DFT results

| crystal | symmetry | case | method | result |
|---|---|---|---|---|
| triclinic NiIr₇N₁₆ (010) | P1 | spin-restricted | DFT (r2SCAN) | γ_surf 1.27 J/m2 |
| orthorhombic Sc₂Au | Pnma | - | DFT (r2SCAN) | calculated density 7.47 g/cc; decomposition energy (negative if stable) -91 meV atom⁻¹; crystal binding energy relative to isolated atoms 4.54 eV/atom; electronic DOS g(EF) 0.57 per eV per atom |
| RhSb2 | P21/c | (100) surface | DFT (r2SCAN) | DFT-r2SCAN adsorption energy of atomic oxygen 1.01 eV; DFT-r2SCAN adsorption energy of atomic carbon 4.33 eV; r2SCAN adsorption energy of C relative to that of O 3.314 eV |
| orthorhombic YMoN₂ | Pnma | - | DFT (r2SCAN) | calculated density 7.36 g/cc; decomposition energy (negative if stable) -57 meV atom⁻¹; crystal binding energy relative to isolated atoms 6.14 eV/atom; electronic DOS g(EF) 0.08 per eV per atom |